compound  symmetry  method  formation energy [eV/atom]
Zr₆RhSn₂  P6̄2m, No. 189  r²SCAN  -0.58